{"compound": "Sr3Zn2In3", "space_group": "#63", "method": "r2SCAN", "g(EF) [per eV per atom]": 0.68}